Calculated properties

At the MACE-MPA-0 (machine-learned potential) level, AlNbO$_6$Pb$_2$ (space group P4/mmm) shows a minimum optical phonon frequency ω$_{min}$ at the Γ point (imaginary modes negative) of -99.79 cm-1.
According to BLYP+D3(BJ), ordered K$_{0.5}$Na$_{0.5}$H (space group P4/mmm) (+1.5% shear strain between [110] and [001]) has a minimum optical phonon frequency ω$_{min}$ at the Γ point (imaginary modes negative) of 80.89 cm-1.
According to PET-OMAD-S (machine-learned potential), Ca4Cu2PbBi (space group R-3m) has a minimum optical phonon frequency ω$_{min}$ at the Γ point (imaginary modes negative) of 46.92 cm-1.
At the rev-vdW-DF2 level, clausthalite (PbSe) (+2% uniaxial strain along [110]) shows a minimum optical phonon frequency ω$_{min}$ at the Γ point (imaginary modes negative) of 34.01 cm-1.
At the PBE level, AlAsInSb (space group Pmm2) shows a minimum optical phonon frequency ω$_{min}$ at the Γ point (imaginary modes negative) of 66.07 cm-1.
At the PBE level, Cs2LiLuCl6 (space group Fm-3m) shows a minimum optical phonon frequency ω$_{min}$ at the Γ point (imaginary modes negative) of 47.39 cm-1 and an orientationally averaged electronic relative permittivity ε$_r$,∞ of 2.876.
At the PBEsol level, a free-standing 2D crystal of AsClTa (+3.2% uniaxial strain along a shortest lattice vector, other dimensions held) shows a minimum optical phonon frequency ω$_{min}$ at the Γ point (imaginary modes negative) of 88.44 cm-1.
At the PBE+D3(BJ) level, MoS$_4$Ta (space group P$\bar{6}$m2) shows a minimum optical phonon frequency ω$_{min}$ at the Γ point (imaginary modes negative) of 27.23 cm-1.
According to PBEsol, Si2N2O (space group Cmc21) (-3% biaxial strain in the (010) plane) has a minimum optical phonon frequency ω$_{min}$ at the Γ point (imaginary modes negative) of 197.5 cm-1.
At the PBE+D3(BJ) level, ordered InSe$_{0.25}$S$_{0.75}$ (space group P3m1) shows a minimum optical phonon frequency ω$_{min}$ at the Γ point (imaginary modes negative) of 22.21 cm-1.
At the GFN1-xTB (tight binding) level, cubic CV (+1.6% biaxial strain in the (001) plane, other dimensions held) shows a minimum optical phonon frequency ω$_{min}$ at the Γ point (imaginary modes negative) of 388.9 cm-1.
At the LDA level, La$_2$O$_3$ (space group P$\bar{3}$m1) (-1.2% biaxial strain in the (10-10) plane) shows a minimum optical phonon frequency ω$_{min}$ at the Γ point (imaginary modes negative) of 110.0 cm-1.
At the PBE level, half-Heusler MnPdSb (space group F$\bar{4}$3m) shows a minimum optical phonon frequency ω$_{min}$ at the Γ point (imaginary modes negative) of 147.8 cm-1.
At the PW91 level, Ag$_3$Pt (space group Pm$\bar{3}$m) shows a minimum optical phonon frequency ω$_{min}$ at the Γ point (imaginary modes negative) of 106.3 cm-1.
According to PBE, Mg$_2$O$_3$Zn (space group Immm) (-1% biaxial strain in the (010) plane) has a minimum optical phonon frequency ω$_{min}$ at the Γ point (imaginary modes negative) of 161.2 cm-1 and an orientationally averaged electronic relative permittivity ε$_r$,∞ of 3.782.
According to Tersoff (force field), α-cristobalite O$_2$Si (-2% uniaxial strain along [001]) has a minimum optical phonon frequency ω$_{min}$ at the Γ point (imaginary modes negative) of 44.94 cm-1.
According to SevenNet-l3i5 (machine-learned potential), Cu$_4$HfO$_8$Sn (space group P2/m) has a minimum optical phonon frequency ω$_{min}$ at the Γ point (imaginary modes negative) of -45.99 cm-1.
According to GFN1-xTB (tight binding), Al$_2$BInP$_4$ (space group P3m1) has a minimum optical phonon frequency ω$_{min}$ at the Γ point (imaginary modes negative) of 42.01 cm-1.
According to LDA, gray selenium (Se) (+6.75% shear strain between [1-100] and [0001]) has a minimum optical phonon frequency ω$_{min}$ at the Γ point (imaginary modes negative) of 122.9 cm-1.
At the PBEsol level, Ru$_2$TaTi (space group P4/mmm) shows a minimum optical phonon frequency ω$_{min}$ at the Γ point (imaginary modes negative) of 130.7 cm-1.
According to r2SCAN, cubic SrTiO3 (space group Pm-3m) (+2% uniaxial strain along [001]) has a minimum optical phonon frequency ω$_{min}$ at the Γ point (imaginary modes negative) of -173.1 cm-1.
According to PBE, TlAuSnF6 (space group P3m1) has a minimum optical phonon frequency ω$_{min}$ at the Γ point (imaginary modes negative) of -88.57 cm-1, an orientationally averaged electronic relative permittivity ε$_r$,∞ of 3.277 and a zero-frequency electronic refractive index (directional average) of 1.810.
At the PET-OMat-S (machine-learned potential) level, Ni$_2$O$_4$Ti (space group Fd$\bar{3}$m) shows a minimum optical phonon frequency ω$_{min}$ at the Γ point (imaginary modes negative) of 152.6 cm-1.
At the r2SCAN level, a free-standing 2D crystal of ordered AlTe$_{0.5}$Se$_{0.5}$ shows a minimum optical phonon frequency ω$_{min}$ at the Γ point (imaginary modes negative) of 56.46 cm-1.